First-principles data

Within HSE06, Cu2ZnSiS2Te2 (No. 42) is found to have a ΔEf of -0.43 eV per atom.
The (110) surface of Fe4Pt3Ni (P4/mmm) (7.5 Å film) was studied in HSE06 (remark: doubtful: the cells may be in different spin or electronic states, so their differences needn't come from the stated change), where its total magnetic moment per atom equals 1.87 μB/atom.
Within r2SCAN, the (101) surface of Sr5Mg4Zn (P4/mmm) (4.0 Å film) is found to have a DOS near EF (about ±0.2 eV) of 1.231 states/eV per atom.
Within PBEsol, MgTl2Cl4 (C2/m) is found to have an effective mass of electrons of 0.80 m0.